DFT results

Crystal	Space group	Method	E_form [eV per atom]
K5BaZrAs4	Cc	r2SCAN+rVV10	-0.82